DFT results

Task: estimate the GGA-PBEsol result for atomic fluorine adsorbed on the (111) surface of Rh (rhodium metal) in Fm3̄m, No. 225 (non-reconstructed (332) vicinal, 12.3 Å terraces separated by close-packed type-B steps with triangular microfacets, F at the step in 2-fold coordination with edge Rh, F–F spacing 8.0 Å along the step).
Answer: z − z(unrelaxed step edge) 1.29 Å, lateral distance from the unrelaxed step edge (positive towards the lower terrace) 0.74 Å and minimum F-Rh distance 2.08 Å

Q: What does GGA-PBEsol give for a foreign Ge atom on the (110) crystal face of Mo (molybdenum) in Im3̄m, No. 229 (substitutional Ge on a step-edge Mo site of unreconstructed vicinal (5 4 1̄), 11.5 Å wide terraces, one Ge every 8.1 Å along the [11̄1] step direction)?
A: The z − z(unrelaxed step edge) is -0.06 Å, the lateral distance from the unrelaxed step edge (positive towards the lower terrace) is -0.04 Å and the minimum Ge-Mo distance is 2.68 Å.

Task: estimate the GGA-PBEsol result for adsorbed atomic O on the (111) surface of Ir in Fm-3m (unreconstructed, with the B step (close-packed, with a triangular microfacet), on the vicinal (332) surface with terraces 12.5 Å wide, one O per 8.1 Å of step, with O at the step, in an hcp hollow, bonded to 2 Ir of the terrace and 1 Ir of the step's edge).
Answer: z − z(unrelaxed step edge) 1.30 Å, lateral distance from the unrelaxed step edge (positive towards the lower terrace) -1.65 Å and minimum O-Ir distance 2.05 Å